First-principles data

Within rVV10, LaH2Br (space group R-3m) is found to have a heat of formation of -1.25 eV/atom.
ScZrGe4 (space group #216) was studied in r2SCAN, where its heat of formation equals -0.02 eV/atom.
Within LDA, Ba2AgSb (space group #160) is found to have a heat of formation of -0.55 eV/atom.
Within r2SCAN, LaZnGe3 (space group #119) is found to have a heat of formation of -0.30 eV/atom.
Hf2TiAl (space group #123) was studied in r2SCAN, where its heat of formation equals -0.24 eV/atom.
Zn2AlPN4 (space group #82) was studied in PET-OMAD-S (machine-learned potential), where its heat of formation equals -0.80 eV/atom.
Zr2TiSi6 (space group #21) was studied in r2SCAN+rVV10 (remark: doubtful: it includes the strain energy of another functional's geometry), where its heat of formation equals -0.50 eV/atom.
Within HSE06+D3(BJ), ZnPI (space group Cmcm) is found to have a heat of formation of -0.54 eV/atom.
Within r2SCAN, TaPd (space group #51) is found to have a heat of formation of -0.23 eV/atom.
SrCu5 (space group #216) was studied in r2SCAN, where its heat of formation equals 0.09 eV/atom.
Within r2SCAN+SOC, La3Tl3S3Te2Se (space group Cm) is found to have a heat of formation of -1.57 eV/atom.
Within r2SCAN, SrAu3 (space group #166) is found to have a heat of formation of -0.58 eV/atom.
VWPd2 (space group #65) was studied in TPSS, where its heat of formation equals -0.04 eV/atom.
Within optB88-vdW, Ba6Sr2MgCa3 (space group Imm2) (remark: doubtful: it includes the strain energy of another functional's geometry) is found to have a heat of formation of 0.03 eV/atom.
Within MACE-MPA-0 (machine-learned potential), ZrAu6Al (space group #123) is found to have a heat of formation of -0.25 eV/atom.
Within MACE-MPA-0 (machine-learned potential), V6Nb (space group #148) is found to have a heat of formation of 0.03 eV/atom.
Mg2PdPtH8 (space group #12) was studied in r2SCAN, where its heat of formation equals -0.21 eV/atom.
Within r2SCAN+SOC, ordered La3Zn1.5Cd0.5 (space group #38) is found to have a heat of formation of -0.26 eV/atom.
Ca4Zn2SbAsBi2 (space group Cm) was studied in r2SCAN, where its heat of formation equals -0.92 eV/atom.
Cu3Au-type HfPt3 was studied in r2SCAN, where its heat of formation equals -1.15 eV/atom. In the lab, HfPt3 (P63/mmc) shows a formation enthalpy of -513 kJ/mol, or -1.33 eV/atom (298 K).
PdGa5 (space group #189) was studied in LDA, where its heat of formation equals -0.13 eV/atom.
Within PBEsol, Ba5Mg (space group #123) is found to have a heat of formation of -0.01 eV/atom.
Within rMS-RPBEl, Sc2PdAg (space group #123) is found to have a heat of formation of -0.64 eV/atom.
Within PBEsol, Mg2LaS3 (space group #164) is found to have a heat of formation of -1.65 eV/atom.